Calculated properties

Li2NiCu9 (P-3m1)
functional: HSE06
K$_0$: 102 GPa

cubic Y$_4$AsSe$_3$ (No. 221), lanthanum atom occupying an yttrium lattice site (LaY) (next to 2 As and 4 Se), sublattice concentration 1/16
functional: r2SCAN
average DOS within approximately ±0.4 eV of the Fermi level: 0.428 states/eV per atom

cubic Au (gold) (No. 225)
functional: WC+SOC
average DOS within approximately ±0.4 eV of the Fermi level: 0.295 states/eV per atom

orthorhombic uranium tungsten boride UWB$_4$ (No. 65), hafnium atom occupying a uranium lattice site (HfU), sublattice concentration 1/4
functional: HSE06
average DOS within approximately ±0.4 eV of the Fermi level: 0.264 states/eV per atom
electron spin polarization in an energy window around E$_F$: 0.18 %
maximum spin magnetic moment on a single atom: 1.543 μ_B

orthorhombic barium gold gallium silicide BaAu$_2$GaSi (No. 67), silver atom occupying a gold lattice site (AgAu) (4-fold site), sublattice concentration 1/12
functional: HSE12s
average DOS within approximately ±0.4 eV of the Fermi level: 0.422 states/eV per atom

monoclinic Ga$_3$AlN$_2$As$_2$ (No. 8)
functional: mBEEF
average DOS within approximately ±0.4 eV of the Fermi level: 0.100 states/eV per atom

trigonal gold silver indium antimonide Au$_2$AgInSb (No. 156), (11$\bar{2}$0) slab, 6.4 Å thick
functional: HSE06
remark: doubtful: it includes the strain energy of another functional's geometry
γ$_{surf}$: 0.5 J/m^2

tetragonal Ta$_6$VFe intermetallic (No. 139), (100) slab, 11.2 Å thick
functional: HSE06
theoretical energy band gap: 0.0 eV

tetragonal Ca$_2$Pd$_4$Ga$_3$Sn intermetallic (No. 115), neutral tin antisite on the palladium site (SnPd) (site 2 of 3), 30-atom cell, μ$_i$ = μ$_i$(pure element)
functional: GAM
remark: doubtful: it includes the strain energy of another functional's geometry
ΔE$_f$: 1.5 eV

trigonal Pt$_3$GeBi$_5$ (No. 157), (10$\bar{1}$0) slab, 22.7 Å thick
functional: HSE12
theoretical energy band gap: 0.0 eV

Si4CGe3 (C2)
functional: TASK
theoretical widest DOS gap near the Fermi level E$_F$: 0.896 eV
theoretical highest occupied to lowest unoccupied eigenvalue gap: 0.896 eV

orthorhombic NiZn$_6$ intermetallic (No. 63), cadmium atom occupying a zinc lattice site (CdZn) (next to 2 Ni and 7 Zn), sublattice concentration 1/24
functional: r2SCAN
average DOS within approximately ±0.4 eV of the Fermi level: 0.251 states/eV per atom